DFT results

formula & case & method & remark & result \\
\hline
Ge(100)-(2×1) in the aligned arrangement of OH and H, one of each per dimer, the OH all on the same side of the row & recoil ejection of H from the surface, 1.28 nm² slab at 0 K, outermost H launched along the outward normal, 1 bond to substrate O & r2SCAN+rVV10 on r2SCAN geometries & the same calculation in r2SCAN missed its lab check on differences between elements' cohesive energies & single-point removal energy of neutral H with no geometry optimization 4.79 eV \\
O/Ru(10-10) at a coverage of 8.7 atoms/nm² & recoil ejection of O from the surface, outermost O atom with 3 O-Ru bonds to the surface, recoil along the outward surface normal, 0.92 nm² cell, 0 K & PBEsol on r2SCAN geometries & the same calculation in r2SCAN missed its lab check on differences between elements' cohesive energies & single-point removal energy of neutral O with no geometry optimization 6.15 eV \\